crystal, case, method, remark, result
amorphous In-Ga oxide (In:Ga = 2:1), "O atom (bonded to 1 In and 2 Ga at 1.83 to 2.31 Å), defect-free, quenched sample 4", HSE06 on r²SCAN geometries, such values missed their lab check; a learned potential made the glass, ¹⁷O quadrupolar coupling constant C_Q 5.38 MHz
amorphous In-Ga oxide (In:Ga = 1:2), "O atom (bonded to 1 In and 2 Ga; 2.85 Å from the defect) at an O vacancy (charge 0; the missing O was bonded to 1 In and 2 Ga; nearest metals In at 1.7 Å, Ga at 1.8 Å, Ga at 2.8 Å, Ga at 3.1 Å and In at 3.3 Å)", LAK on r²SCAN geometries, such values missed their lab check; a learned potential made the glass; includes a lasting rearrangement of the glass, ¹⁷O quadrupolar coupling constant C_Q 4.89 MHz
amorphous In-Ga-Zn oxide (In:Ga:Zn = 1:4:1), "O atom (bonded to 2 Ga and 1 Zn; 3.39 Å from the defect) at interstitial H (charge +1; as a hydroxyl; nearest metals Ga at 2.5 Å, Ga at 2.5 Å, Ga at 2.8 Å, Ga at 2.8 Å and In at 3.0 Å)", HSE06 on r²SCAN geometries, such values missed their lab check; a learned potential made the glass, ¹⁷O quadrupolar coupling constant C_Q 4.22 MHz
amorphous In-Ga-Zn oxide (In:Ga:Zn = 1:2:1), "O atom (bonded to 2 In, 1 Ga and 1 Zn; 3.41 Å from the defect) at interstitial H (charge -1; as a hydroxyl; nearest metals Zn at 2.2 Å, Ga at 2.2 Å, In at 2.7 Å, Zn at 2.8 Å and Ga at 3.1 Å)", r2SCAN meta-GGA, "such values missed their lab check; a learned potential made the glass; metals trap two of the electrons, and in HSE06 such forms are almost never as stable as charge +1", ¹⁷O quadrupolar coupling constant C_Q -0.76 MHz; EFG asymmetry parameter η 0.72
a-In–Ga–Zn–O with cation ratio In:Ga:Zn = 2:1:3, "O atom (bonded to 1 In, 1 Ga and 1 Zn; 3.45 Å from the defect) at an O vacancy holding one H (charge -1; as H on metal; the missing O was bonded to 2 In, 1 Ga and 1 Zn; nearest metals In at 1.8 Å, In at 2.2 Å, Ga at 2.4 Å, Zn at 2.8 Å and Zn at 3.4 Å)", r2SCAN meta-GGA, "such values missed their lab check; a learned potential made the glass; it may ionize in a larger cell; metals trap two of the electrons, and in HSE06 such forms are almost never as stable as charge +1; includes a lasting rearrangement of the glass", ¹⁷O quadrupolar coupling constant C_Q 5.30 MHz; EFG asymmetry parameter η 0.67
amorphous In-Ga oxide (In:Ga = 3:1), "O atom (bonded to 3 In; 3.06 Å from the defect) at an O vacancy (charge 0; the missing O was bonded to 2 In and 2 Ga; nearest metals Ga at 1.5 Å, Ga at 1.7 Å, In at 2.5 Å, In at 2.7 Å and In at 3.6 Å)", HSE06 on r²SCAN geometries, such values missed their lab check; a learned potential made the glass, ¹⁷O quadrupolar coupling constant C_Q 4.73 MHz
a-In–Ga–Zn–O with cation ratio In:Ga:Zn = 5:1:3, "O atom (bonded to 2 In and 2 Zn; 3.18 Å from the defect) at an O vacancy (charge 0; the missing O was bonded to 1 In, 1 Ga and 1 Zn; nearest metals Ga at 1.4 Å, Zn at 1.6 Å, In at 2.1 Å, Zn at 3.3 Å and Zn at 3.4 Å)", HSE06 on r²SCAN geometries, such values missed their lab check; a learned potential made the glass, ¹⁷O quadrupolar coupling constant C_Q 3.27 MHz
amorphous ternary oxide containing gallium and zinc in a mole ratio of 2 to 1, "O atom (bonded to 3 Ga; 3.22 Å from the defect) at interstitial H (charge -1; as a hydroxyl; nearest metals Ga at 2.3 Å, Zn at 2.5 Å, Ga at 2.7 Å, Zn at 2.8 Å and Ga at 2.9 Å)", r2SCAN meta-GGA, such values missed their lab check; a learned potential made the glass; metals trap two of the electrons, ¹⁷O quadrupolar coupling constant C_Q 5.47 MHz; EFG asymmetry parameter η 0.40
amorphous In-Zn oxide (In:Zn = 1:5), "O atom (bonded to 3 Zn; to 4 Zn without the defect; 3.45 Å from the defect) at an O vacancy holding two H (charge +2; as one H on metal and a hydroxyl; the missing O was bonded to 4 Zn; nearest metals Zn at 1.7 Å, Zn at 2.0 Å, Zn at 2.2 Å, Zn at 2.6 Å and In at 3.1 Å)", r2SCAN meta-GGA, such values missed their lab check; a learned potential made the glass; includes a lasting rearrangement of the glass, ¹⁷O quadrupolar coupling constant C_Q 3.20 MHz; EFG asymmetry parameter η 0.54
amorphous In-Ga-Zn oxide (In:Ga:Zn = 3:2:1), "O atom (bonded to 3 In and 1 Ga; 3.48 Å from the defect) at an O vacancy (charge +2; the missing O was bonded to 3 In; nearest metals In at 2.0 Å, In at 2.3 Å, In at 2.4 Å, Ga at 3.1 Å and Ga at 3.4 Å)", HSE06 on r²SCAN geometries, such values missed their lab check; a learned potential made the glass, ¹⁷O quadrupolar coupling constant C_Q -2.55 MHz
amorphous ternary oxide containing indium and gallium in a mole ratio of 1 to 5, "O atom (bonded to 1 In and 2 Ga; 3.28 Å from the defect) at interstitial H (charge -1; as a hydroxyl; nearest metals Ga at 2.6 Å, Ga at 2.6 Å, Ga at 2.7 Å, Ga at 2.8 Å and Ga at 3.0 Å)", LAK on r²SCAN geometries, "such values missed their lab check; a learned potential made the glass; metals trap two of the electrons, and in HSE06 such forms are almost never as stable as charge +1; includes a lasting rearrangement of the glass", ¹⁷O quadrupolar coupling constant C_Q 1.42 MHz
a-In–Ga–Zn–O with cation ratio In:Ga:Zn = 2:3:1, "O atom (neighbours Ga at 1.83 Å (which has 4 O), Zn at 1.95 Å (4 O), Zn at 1.98 Å (4 O); 2.85 Å from the defect) at an O vacancy with one H 3.9 Å away (charge -1; as H on metal; the missing O was bonded to 1 In, 2 Ga and 1 Zn; the metals nearest to the vacant site are Zn at 1.5 Å, Ga at 1.8 Å, Ga at 2.1 Å, Zn at 2.6 Å and In at 3.6 Å)", LAK on r²SCAN geometries, "such values missed their lab check; a learned potential made the glass; metals trap two of the electrons, and in HSE06 such forms are almost never as stable as charge +1", ¹⁷O quadrupolar coupling constant C_Q 4.86 MHz; EFG asymmetry parameter η 0.24
amorphous ternary oxide containing gallium and zinc in a mole ratio of 1 to 5, "O atom (bonded to 4 Zn at 1.88 to 2.08 Å) (the lower in coupling of 2 such), defect-free, quenched sample 4", HSE06 on r²SCAN geometries, such values missed their lab check; a learned potential made the glass, ¹⁷O quadrupolar coupling constant C_Q 2.82 MHz
amorphous ternary oxide containing indium and zinc in a mole ratio of 2 to 1, "O atom (bonded to 1 In and 3 Zn; 3.11 Å from the defect) at interstitial H (charge +1; as a hydroxyl; nearest metals Zn at 2.4 Å, Zn at 2.5 Å, In at 2.6 Å, Zn at 2.6 Å and Zn at 3.0 Å)", r2SCAN meta-GGA, such values missed their lab check; a learned potential made the glass, ¹⁷O quadrupolar coupling constant C_Q 2.05 MHz; EFG asymmetry parameter η 0.71
amorphous ternary oxide containing indium and zinc in a mole ratio of 1 to 2, "O atom (bonded to 3 In and 1 Zn; 3.99 Å from the defect) at interstitial H (charge -1; as H on metal; nearest metals Zn at 1.8 Å, In at 2.0 Å, In at 2.1 Å, Zn at 2.9 Å and Zn at 2.9 Å)", HSE06 on r²SCAN geometries, "such values missed their lab check; a learned potential made the glass; usually not the lowest form at this charge; includes a lasting rearrangement of the glass; the sign means little, as η is near 1", ¹⁷O quadrupolar coupling constant C_Q -2.79 MHz
amorphous ternary oxide containing indium and zinc in a mole ratio of 1 to 1, "O atom (bonded to 3 In and 1 Zn; 2.00 Å from the defect) at an O vacancy (charge +2; the missing O was bonded to 1 In and 3 Zn; nearest metals In at 1.9 Å, Zn at 2.2 Å, Zn at 2.6 Å, Zn at 3.0 Å and Zn at 3.3 Å)", LAK on r²SCAN geometries, such values missed their lab check; a learned potential made the glass; includes a lasting rearrangement of the glass, ¹⁷O quadrupolar coupling constant C_Q -3.38 MHz